When Mn₆Nb₄SiGe [P-3m1] is calculated with PBEsol, the ΔH_mix relative to Nb₂Mn₃Ge (P63/mmc) and Nb₂Mn₃Si (P63/mmc) is 0.213 meV atom⁻¹, the Poisson's ratio (Hill) is 0.312, the polycrystalline longitudinal elastic wave velocity v_l is 6.623 km s⁻¹, the speed of sound (shear waves, polycrystal) is 3.465 km s⁻¹ and the elastic-constant Debye temperature T_D is 488.9 K.